[r2SCAN+rVV10] SiOCH model surface of methylated a-SiO2 (2.8 Si-CH3/nm², 1.4 OH/nm²), reaction tBuCOOH → C5H10O2(CH3)* (in which the surface's Si-C bond parts, with what it took from the surface in brackets; tBuCOOH = pivalic acid), 1.45 nm² of surface per supercell (remark: one patch of a glass that a learned potential made; the slab may have a lower form): O-Si distance at the transition state (a bond that the reaction forms) = 1.78 Å, C-C distance at the transition state (a bond that the reaction forms) = 1.98 Å, Si-C distance at the transition state (a bond that the reaction breaks) = 2.12 Å, lower bound on the transition state's imaginary frequency = 559 cm-1
[CCSD(T)//ωB97X-D3(BJ)] removal of CF3 from gaseous C2F5I to leave CF2I, parent molecule: pentafluoroiodoethane (remark: not checked against measurements): bond dissociation energy at 0 K = 3.91 eV
[DFT (PBEsol)] wurtzite-type AlN with calcium substituted on 8.33% and titanium on 8.33% of the cation sites, (0001) thin film under -1% biaxial strain, one quasirandom Al40Ca4Ti4N48 supercell (remark: the same calculation in r2SCAN+rVV10 missed its lab check): electromechanical coupling kt² = 7.1 %
[r2SCAN meta-GGA] Zr at the Cu/TiN coincidence phase boundary with (111) planes facing each other and N-terminated TiN, solute coverage 1 atom per 0.66 nm², 4:3 coincidence cell, 30° rotation, TiN strained -2.4% and -2.4% (remark: this method missed its lab check; an idealized interface, with no sites tried inside the TiN; the two sides sheared, so it depends on the coverage): Rice-Wang change in the work of separation per solute atom (negative if embrittling) (solute on the TiN fracture surface) = -1.93 eV, change in the work of separation per area (solute on the TiN fracture surface) = -0.47 J/m²
[LAK on r2SCAN geometries] amorphous InGaZnO4, In atom (bonded to 5 O; 3.78 Å from the defect) at an O vacancy holding one H (charge -1; as H on metal; the missing O was bonded to 1 In, 1 Ga and 1 Zn; nearest metals In at 1.5 Å, Ga at 1.6 Å, Ga at 2.6 Å, Ga at 3.5 Å and Ga at 3.6 Å) (remark: such values missed their lab check, which had only other elements; a learned potential made the glass; the structure isn't a minimum in HSE06; metals trap two of the electrons, and in HSE06 such forms are almost never as stable as charge +1): quadrupole coupling C_Q of ¹¹⁵In = 245 MHz
[r2SCAN meta-GGA] Cl→Al substitution (Cl in place of Al) at the Σ3 (112)[1-10] symmetric tilt GB in CsCl-structure IrAl, solute replacing Al at 1.3 Å from the GB plane, coverage of 1 atom per 0.88 nm² (remark: not checked against measurements): segregation energy from a substitutional site in bulk IrAl (negative if bound) = -1.34 eV
[ωB97M-V//ωB97X-D3(BJ)] the gas-phase dissociative electron attachment e⁻ + SeO2(OH)2 → SeO(OH)2⁻ (as loosely held pieces) + O (remark: not checked against measurements): thermochemical threshold energy at 0 K = 0.59 eV
[r2SCAN ΔSCF on r2SCAN+rVV10 geometries] hydroxylated monoclinic ZrO2(-111), with 4.5 bridging OH per nm², surface Zr atom (bonded to 6 O, and to O of the adsorbate; 1.8 Å below the adsorbate-free surface's top heavy atom) beside reacted MeSO3H (split into CH3O3S (on Zr) and H (on O)), coverage 0.75 per nm² (remark: its lab check passed, but had no case like this; its calibration, in a metal, may not carry over; other products may be lower; less sure for a transition metal in a compound): core-level Zr 3d5/2 binding energy (from the vacuum level of the adsorbate-free surface, calibrated to one measured line) = 186.27 eV
[B2GP-PLYP-D3(BJ)//ωB97X-D3(BJ)] reaction AuCl(CO)(g) → Au(CO)(g) + Cl(g) (remark: not checked against measurements): bond dissociation energy at 0 K = 4.63 eV
[HSE06 hybrid DFT] 4H-SiC, phosphorus–nitrogen complex (P_Si–N_i), 4H polytype, charge +1, spin 1/2, on the quasi-cubic site of Si, about C1 symmetry, nucleus: C with 1 P at 1.79 Å and 3 Si at 1.88 to 1.95 Å, 2.7 Å from the atom with the most spin: isotropic ¹³C hyperfine coupling a = 19.7 MHz, axial ¹³C hyperfine coupling b (A∥ = a + 2b) = 3.32 MHz, net spin on the atom (in its Voronoi cell) = 0.030 electrons, net s spin on the atom (in its PAW sphere) = 0.003 electrons, net p spin on the atom (in its PAW sphere) = 0.015 electrons
[ωB97M-V//ωB97X-D3(BJ)] reaction RhCl(CO)2⁺(g) → RhCl(CO)⁺(g) + CO(g) (remark: not checked against measurements; unsure, as CCSD(T) disagrees): dissociation energy at 0 K = 1.57 eV
[r2SCAN+rVV10//rev-vdW-DF2] SiCl3CH3/C49-TiSi2(021) (Si-terminated, a < c < b) (remark: the same calculation in rev-vdW-DF2 missed its lab check): adsorption energy (negative if bound) = -0.39 eV, formation energy (against CH4(g), SiH4(g), HCl(g) and H2(g)) = -2.88 eV
[r2SCAN meta-GGA] amorphous indium zinc oxide with an atomic In:Zn ratio of 1:3, O atom (bonded to 4 Zn; 3.09 Å from the defect) at an O vacancy (charge 0; the missing O was bonded to 2 In and 1 Zn; nearest metals Zn at 1.6 Å, In at 1.9 Å, In at 2.3 Å, Zn at 2.7 Å and Zn at 3.1 Å) (remark: not checked against measurements; a learned potential made the glass; it may ionize in a larger cell; with the core hole its sign may differ): initial-state O 1s binding-energy shift (relative to its element's mean in the defect-free film) = 0.20 eV, initial-state O 1s binding-energy shift (relative to the same atom without the defect) = 0.09 eV
[transition-state theory on r2SCAN+rVV10] otherwise H-covered Si(001)-2×1, reaction C2H4(g) → C2H4* (addition to dangling bonds; one C atom bonds to each site) at the two atoms of one dimer (bare Ge and bare Ge), 2.36 nm² cell (remark: this method missed its lab check on barriers): log10 of the rate of crossing the barrier in s⁻¹ (from the gas at 1 Torr, per free site, 400 °C) = 4.2, log10 of the rate of crossing the barrier in s⁻¹ (from the gas at 1 Torr, per free site, 600 °C) = 3.7, log10 of the rate of crossing the barrier in s⁻¹ (from the gas at 1 Torr, per free site, 800 °C) = 3.4, log10 of the rate of crossing the barrier in s⁻¹ (from the gas at 1 Torr, per free site, 1000 °C) = 3.3, log10 of the rate constant of crossing the barrier in s⁻¹ (from the adsorbed state, 400 °C) = 10.1, log10 of the rate constant of crossing the barrier in s⁻¹ (from the adsorbed state, 600 °C) = 10.6
[CCSD(T)//ωB97X-D3(BJ)] gas-phase silylation Si(CH3)3(N(CH3)2) + SiH4 → CH3N(CH3)Si(CH3)2SiH3 + CH4 (remark: not checked against measurements): activation enthalpy at 298 K (from separated reactants, singlet path) = 311.0 kJ/mol
[HISS] a regular O atom near the interface of amorphous Al2O3 on bixbyite In2O3(001), 5.2 Å into the amorphous Al2O3 from interface 1, total charge +1, reaction: among the atoms of O-H, a step that breaks Al-O, Al-O and O-H and forms In-O, Al-O, Al-O, Al-O and O-H (remark: one path at one site in one model; a more direct path may be much lower; not checked against measurements): forward barrier = 0.84 eV, reverse barrier = 1.56 eV